DFT results

Within revTPSS, trigonal WNb3S7Se (P3m1) (remark: doubtful) is found to have a D(E) averaged from about 0.4 eV below to about 0.4 eV above EF of 0.525 states/eV per atom.